DFT results

Sn4TiS5Se5, neutral sulfur antisite on the selenium site (site 5 of 5) in a sheet, 30-atom cell, from the pure elements | DFT-PBEsol (remark: doubtful: it relaxed to a cell whose proportions differ from the given one's by over 8%) | defect formation energy: -0.20 eV
Al2GaIn4As7 (space group R3m), neutral vacancy on the arsenic sublattice (site 2 of 7), 42-atom cell, from the pure elements | DFT-r2SCAN (remark: doubtful) | defect formation energy: 3.21 eV